DFT results

With DFT-r2SCAN, we obtain for tetragonal TiVCu [P4/nmm] a position of the reflectivity dip of 420 nm and a dip reflectance of 53 %.
Calculations on monoclinic CaZnGe2 [P21/m] with DFT-r2SCAN yield a position of the reflectivity dip of 540 nm and a dip reflectance of 46 %.